Simulation summary

| Compound | Case | Theory | Remark | Result |
|---|---|---|---|---|
| bare W(110) surface | reaction OH* → O* + H* (ligand's decomposition on a metal; following H2O → OH* + H), 1.13 nm² surface cell | transition-state theory on RPBE//r2SCAN+rVV10 | not checked against measurements | log10 of the rate constant in s⁻¹ at 100 °C 8.4; log10 of the rate constant in s⁻¹ at 200 °C 9.4; log10 of the rate constant in s⁻¹ at 300 °C 10.1; log10 of the rate constant in s⁻¹ at 400 °C 10.5 |
| (101) face of α-cristobalite (SiO$_{2}$) bearing 4.9 single silanols (≡Si–OH) per square nanometre | reaction O-Si(SiCl3)Cl(OH)* + H2O → O-Si(SiCl3)(OH)2* + HCl (co-reactant's ligand exchange; following O-H* + Si2Cl6 → O-Si(SiCl3)Cl2* + HCl and then O-Si(SiCl3)Cl2* + H2O → O-Si(SiCl3)Cl(OH)* + HCl; the grafted Si is bonded to one O of the surface; SiCl3 = trichlorosilyl), 1.63 nm² supercell | transition-state theory on r2SCAN+rVV10 | this method missed its lab check on barriers; a higher saddle may lie on the way; a lower path may exist | log10 surface reaction rate constant (s⁻¹, from the adsorbed state, 300 °C) 2.5; log10 surface reaction rate constant (s⁻¹, from the adsorbed state, 400 °C) 3.8 |
| hydroxylated (110) face of rutile SnO$_{2}$ with 4.7 terminal OH and 4.7 bridging OH per nm² | reaction O-InCl2* + H2O → O-InCl(OH)* + HCl (co-reactant's ligand exchange; following O-H* + InCl3 → O-InCl2* + HCl; the grafted In is bonded to one O and one OH of the surface), 1.29 nm² surface cell | transition-state theory on RPBE//r2SCAN+rVV10 | r2SCAN+rVV10 missed its lab check on barriers; sensitive to the slab's thickness | log10 k$_{ads}$→TS (k in s⁻¹) at 300 °C 3.9; log10 k$_{ads}$→TS (k in s⁻¹) at 400 °C 5.2 |
| bare a-Al$_{2}$O$_{3}$ | ligand transfer O* + COCl2 → O-COCl* + Cl*, which hands Cl to a top Al atom (originally bonded to 3 O), 1.11 nm² surface cell | transition-state theory on r2SCAN+rVV10 | not checked against measurements; a higher saddle may lie on the way; one patch of a glass that a learned potential made; the ligand ends on another atom; the saddle covers only a later part of the step | log10 k$_{ads}$→TS (s⁻¹) at 150 °C, adsorbed state as reactant 6.6; log10 k$_{ads}$→TS (s⁻¹) at 250 °C, adsorbed state as reactant 7.8; log10 k$_{ads}$→TS (s⁻¹) at 350 °C, adsorbed state as reactant 8.6 |
| otherwise bare GaN(10$\bar{1}$0) | reaction GaCl2* → GaCl* + Cl* (decomposition of an adsorbed fragment; the group's Cl moves to a surface N atom that is two bonds from its site, and its Ga atom bonds to a surface Ga atom that is three or more bonds from its site) at two bonded surface atoms (Ga-H and N-GaCl2), 1.32 nm² surface cell | transition-state theory on HSE06-D3(BJ)//r2SCAN+rVV10 | r2SCAN+rVV10 missed its lab check on barriers; a higher saddle may lie on the way; a spin crossing wasn't calculated; the surface rearranged as it relaxed | log10 of the rate constant in s⁻¹ at 700 °C -2.4; log10 of the rate constant in s⁻¹ at 900 °C 0.3; log10 of the rate constant in s⁻¹ at 1100 °C 2.2 |
| bare β-Si3N4(0001) | reaction ZrCp(NMe2)3 → Zr(C5H5)(NMe2)2* + NMe2* (dissociative adsorption), 1.50 nm² supercell | transition-state theory on rev-vdW-DF2//r2SCAN+rVV10 | r2SCAN+rVV10 missed its lab check on barriers | log10 surface reaction rate constant (s⁻¹, from the adsorbed state, 100 °C) -2.8; log10 surface reaction rate constant (s⁻¹, from the adsorbed state, 200 °C) 0.4; log10 surface reaction rate constant (s⁻¹, from the adsorbed state, 300 °C) 2.6; log10 surface reaction rate constant (s⁻¹, from the adsorbed state, 400 °C) 4.1 |
| bare Al(111) surface | reaction Cl* + H* → HCl (ligand's removal by adsorbed hydrogen; following HCl → Cl* + H*), 1.10 nm² surface cell | transition-state theory on RPBE//r2SCAN+rVV10 | not checked against measurements | log10 of the rate constant in s⁻¹ at 100 °C -1.0; log10 of the rate constant in s⁻¹ at 200 °C 2.0; log10 of the rate constant in s⁻¹ at 300 °C 4.0; log10 of the rate constant in s⁻¹ at 400 °C 5.4 |
| F-covered Ta(110) (3.3 F atoms per nm² on the terrace) | etch step *TaF3 + *F → TaF4(g) (the Ta is an adatom, and takes F from the terrace), 1.23 nm² surface cell | transition-state theory on r2SCAN+rVV10 | not checked against measurements; a lower path may exist; the products lie above the transition state | log₁₀ k at 25 °C (k in s⁻¹, from the initial state) -0.7; log₁₀ k at 250 °C (k in s⁻¹, from the initial state) 5.3; log₁₀ k at 600 °C (k in s⁻¹, from the initial state) 8.6 |
| otherwise bare AlAs(110) | reaction AsH2C(CH3)3(g) + CH3* → AsHC(CH3)3* + CH4(g) (exchange with a surface group; the molecule's H atom bonds to the surface group's C atom, and the rest of the molecule stays on the surface) at a surface Al atom, neighbouring As atom carrying H, lateral cell area 1.36 nm² | transition-state theory on HSE06-D3(BJ)//r2SCAN+rVV10 | not checked against measurements | log10 k$_{ads}$→TS (k in s⁻¹) at 400 °C 4.1; log10 k$_{ads}$→TS (k in s⁻¹) at 550 °C 5.6; log10 k$_{ads}$→TS (k in s⁻¹) at 700 °C 6.6 |
| otherwise clean Ge(001)-2×1, strained by −1.5% in its plane | reaction SiH2Cl* → SiH2* + Cl* (decomposition of an adsorbed fragment; the group's Cl moves to a surface Ge atom that is three or more bonds from its site, and its Si atom bonds to a surface Ge atom that is two bonds from its site) at the two atoms of one dimer (Ge-SiH2Cl and Ge-Cl), 2.48 nm² cell | transition-state theory on rev-vdW-DF2//r2SCAN+rVV10 | r2SCAN+rVV10 missed its lab check on barriers; a state with two lone dangling bonds may have a lower, spin-polarized form; the reference surface relaxed to a lower form | log10 of the rate constant in s⁻¹ at 300 °C 3.8; log10 of the rate constant in s⁻¹ at 400 °C 5.1; log10 of the rate constant in s⁻¹ at 500 °C 6.1 |
| otherwise clean GaP(110) | reaction Cl* + H* → HCl(g) (recombinative desorption) at two bonded surface atoms (Ga-Cl and P-H), 1.25 nm² cell | transition-state theory on RPBE//r2SCAN+rVV10 | r2SCAN+rVV10 missed its lab check on barriers | log₁₀(k/s⁻¹) for barrier crossing at 400 °C 3.4; log₁₀(k/s⁻¹) for barrier crossing at 550 °C 5.1; log₁₀(k/s⁻¹) for barrier crossing at 700 °C 6.3 |
| otherwise H-terminated Ge(111) | reaction CH3* + H* → CH4(g) (recombinative desorption) at two neighbouring top atoms (Ge-CH3 and Sn-H), 1.25 nm² surface cell | transition-state theory on RPBE//r2SCAN+rVV10 | r2SCAN+rVV10 missed its lab check on barriers | log10 of the rate constant in s⁻¹ at 300 °C -4.3; log10 of the rate constant in s⁻¹ at 400 °C -1.7; log10 of the rate constant in s⁻¹ at 500 °C 0.2 |